First-principles data

| compound | symmetry | system | theory | result |
|---|---|---|---|---|
| zircon-type TaBO₄ | - | - | r2SCAN with independent particles and HSE06's gap, at 589 nm | RI at 589 nm 2.13 |
| TlSbSe₂ | R3m, no. 160 | gap: HSE06, wavelength: 589, thickness: 500 | r2SCAN with independent particles and HSE06's gap, at 589 nm | RI at 589 nm 5.37; birefringence Δn at 589 nm 0.274 |
| BeCN₂ | I4̄m2, no. 119 | gap: HSE06, wavelength: 589, thickness: 500 | r2SCAN with independent particles and HSE06's gap, at 589 nm | RI at 589 nm 1.96; birefringence Δn at 589 nm 0.845 |
| RuOs3Si4 | R3 | gap: HSE06, wavelength: 589, thickness: 500 | r2SCAN with independent particles and HSE06's gap, at 589 nm | RI at 589 nm 4.62; birefringence Δn at 589 nm 0.020 |